DFT results

Sc2FeCo3 (R-3m); PBEsol; density of electronic states g(E) within roughly 0.2 eV on either side of the Fermi level: 1.179 states/eV per atom; spin polarisation in the vicinity of the Fermi level: -17.03 %; largest local spin magnetic moment μ_spin: 1.845 μB; spin-orbit-induced magnetic anisotropy energy (positive for an easy axis): -0.072 meV atom⁻¹; MCA energy density (+ easy axis, − easy plane): -0.887 MJ/m³; orbital magnetic moment of the most magnetic element: 0.041 μB